HgPb3Sn2Se6 [C2/m, no. 12] by r2SCAN meta-GGA (remark: doubtful: the cell and its end members may not have kept one structure) → formation energy referenced to the C2/m phases of Sn5HgSe6 and Pb5HgSe6 3.062 meV atom⁻¹